HSE06 gives Co on In's site in bixbyite In2O3 [Ia-3] (charge +1, spin 1/2, on the In site with 6 O at a mean 2.18 Å, about S6 symmetry, nucleus: In with 6 O at 2.14 to 2.23 Å, 6.35 Å from the atom with the most spin, mean of 6 alike) a quadrupole coupling eQVzz/h of ¹¹⁵In of -104 MHz, a field-gradient asymmetry η of 0.80 and a net spin on the atom (in its Voronoi cell) of 0.000 electrons.